Computed values

| Formula | Space group | Functional | Result |
|---|---|---|---|
| FrMnAtO6 | P312 | r2SCAN+U | mean spins with what they induce (Mn) 3 μB |
| VCrB4 | P6/mmm | r²SCAN | mean spins with what they induce (Cr) 2.43 μB |